Calculated properties

| Crystal | Case | Theory | Remark | Result |
|---|---|---|---|---|
| Si–O bond cleavage by H2O in the hafnium silicate cluster SiF3-OHf(OH)3 in aqueous solution | alt. to lowest path found, associative mechanism, pure H₂O, 3 additional explicit H₂O | PBE0-D3(BJ)/SMD//B3LYP-D4 | this method missed its lab check; the metal has fewer neighbors than in many solids, so may react far more easily than its film; the metal may hold too few waters; forms with a further bridge, which can be much lower, were left out | Δ‡G at 25 °C (greatest increase from the reactants or any preceding local minimum) 45.7 kJ mol⁻¹ |
| aqueous oxidation of the Si-Si bond of SiH(NH2)2-SiH3 (a cluster model of silicon-rich nitride) by HO2⁻ | explicit solvation by 3 extra waters, 1 molar etchant, oxidation in more than one elementary step | r2SCAN-D4/SMD//B3LYP-D4 | this method missed its lab check; probably overstates the barrier, as another protonated group would leave first | activation free energy at 25 °C (largest rise from the reactants or any earlier minimum, on or off the pathway) 23.4 kJ mol⁻¹; log10 of the pseudo-first-order Eyring rate constant per bond in s⁻¹ at 25 °C and 1 mol/L etchant 8.7 |
| the aqueous cleavage of the Si-H bond of SiH(SiH3)2-H (a cluster model of silicon) by HF | 2 further explicit waters, etchant at 1 mol/L, an alternative to the lowest path found, direct path with no adduct | ωB97M-V/C-PCM//B3LYP-D4 | this method missed its lab check | Δ‡G at 25 °C (greatest increase from the reactants or any preceding local minimum) 140.4 kJ mol⁻¹ |
| the aqueous cleavage of the Al-Sb bond of Al(OH)2(H2O)-SbH2 (a cluster model of AlSb) by HCl | 3 further explicit waters, etchant at 1 mol/L, its parts already together, a path on which the metal first binds the new group | ωB97M-V/C-PCM//B3LYP-D4 | this method missed its lab check; the metal has fewer neighbors than in many solids, so may react far more easily than its film; the metal may hold too few waters; ωB97M-V's barriers on metals are below measured ones | Δ‡G at 25 °C (greatest increase from the reactants or any preceding local minimum) 31.0 kJ mol⁻¹; log10 of the reaction rate per bond in 1/s from the Eyring equation at 25 °C with the preassociated etchant complex at 1 M 7.4 |
| Si–H bond scission in SiH2(OH)-H by F⁻(aq) | associative alternative to the lowest reaction path identified, at 1 M etchant with 3 more explicit waters | ωB97M-V/C-PCM//B3LYP-D4 | this method missed its lab check | Δ‡G at 25 °C (greatest increase from the reactants or any preceding local minimum) 80.0 kJ mol⁻¹ |
| the aqueous cleavage of the Zn-O bond of Zn(OH)(H2O)2-OIn(OH)2(H2O) (a cluster model of an oxide of In, Ga, Zn or Sn, such as IGZO or ITO) by HCl | 3 further explicit waters, etchant at 1 mol/L, its parts already together, a path on which the metal first binds the new group | PBE0-D3(BJ)/SMD//B3LYP-D4 | this method missed its lab check; the metal has fewer neighbors than in many solids, so may react far more easily than its film; the metal may hold too few waters; ωB97M-V's barriers on metals are below measured ones; forms with a further bridge, which can be much lower, were left out | Δ‡G at 25 °C (greatest increase from the reactants or any preceding local minimum) 46.1 kJ mol⁻¹; log10 of the reaction rate per bond in 1/s from the Eyring equation at 25 °C with the preassociated etchant complex at 1 M 4.7 |
| aqueous cleavage of the Si-O bond of Si(OSi(OH)3)2(OH)-OSi(OH)3 (a cluster model of SiO2) by water (helped by H3PO4) | 3 extra explicit H2O, [etchant] = 1 M, associative pathway | LC-ωPBE-D3(BJ)/SMD//B3LYP-D4 | this method missed its lab check | Δ‡G at 25 °C (greatest increase from the reactants or any preceding local minimum) 78.4 kJ mol⁻¹; log10 of the pseudo-first-order Eyring rate constant per bond in s⁻¹ at 25 °C and 1 mol/L etchant -0.9 |
| cleavage of the silicon–bromine bond by aqueous F⁻ on a halogen-etched silicon surface modeled as a Si(SiH3)3–Br cluster | microsolvated with 1 extra H2O, 1 mol·L⁻¹ etchant, associative (via adduct) | ωB97M-V/SMD//B3LYP-D4 | this method missed its lab check; rough, as its top isn't a saddle; with so few waters the barrier may be far off | Δ‡G at 25 °C (greatest increase from the reactants or any preceding local minimum) 21.1 kJ mol⁻¹; log10 of the pseudo-first-order Eyring rate constant per bond in s⁻¹ at 25 °C and 1 mol/L etchant 9.1 |